First-principles data

With PBEsol ΔSCF on HSE06 geometries, we obtain for an O atom (bonded to 1 Si at 1.61 Å and 2 Hf at 2.16 to 2.22 Å; 3.9 Å from the defect's centre; 1.0 Å into the amorphous HfO2 from the interface) at an O vacancy with added H (charge -1; 1.5 Å into the amorphous HfO2 from the interface) in a stack of amorphous HfO2 on amorphous SiO2 (remark: atoms' shifts narrowly missed their lab check; one small model of the interface) a core-level O 1s binding-energy shift (relative to the mean line inside the amorphous HfO2 without the defect) of 0.64 eV, an initial-state part of the O 1s shift (relative to the mean line inside the amorphous HfO2 without the defect) of -0.01 eV and a final-state (screening) part of the O 1s shift (relative to the mean line inside the amorphous HfO2 without the defect) of 0.65 eV.
Calculations on the Si(GeH<sub>3</sub>)(OH)F-GeH<sub>3</sub> + CH3C(O)OOH reaction in water (Si-Ge bond oxidation, cluster model of SiGe) (3 further explicit waters, etchant at 1 mol/L, multistep oxidation) with ωB97M-V/SMD//B3LYP-D4 (remark: this method missed its lab check) yield a Gibbs energy of the reactant complex relative to the separated reactants (25 °C) of 20.5 kJ/mol, a Gibbs energy of the first transition state relative to the separated reactants (Si-O forms and H transfer, 25 °C) of 47.9 kJ/mol, a Gibbs energy of the intermediate relative to the separated reactants (adduct, 25 °C) of 41.6 kJ/mol, a Gibbs energy of the second transition state relative to the separated reactants (Ge-O forms, Si-Ge breaks and O-O breaks, 25 °C) of 65.6 kJ/mol and a Gibbs energy of the product complex relative to the separated reactants (25 °C) of -460.7 kJ/mol.